First-principles data

| formula | symmetry | functional | elastic tensor component C44 [GPa] | isotropic Poisson ratio (VRH) | speed of sound (longitudinal, polycrystalline) [km/s] | polycrystalline transverse sound velocity [km/s] | Θ_D (elastic) [K] |
|---|---|---|---|---|---|---|---|
| Nb3W | R-3m, rhombohedral | PET-MAD-S 1.6 (machine-learned potential) | 34.88 | 0.388 | 4.107 | 1.757 | 227.8 |
| Fe3Co3Ni | I4mm, tetragonal | PET-OMat-S (machine-learned potential) | 79.04 | 0.357 | 5.268 | 2.483 | 371.6 |
| BaCuAs | P-6m2, hexagonal | PET-MAD-S 1.6 (machine-learned potential) | 28.65 | 0.241 | 4.056 | 2.370 | 267.0 |
| CuBS2 | I-42d, tetragonal | PBEsol | 84.31 | 0.276 | 7.218 | 4.018 | 555.6 |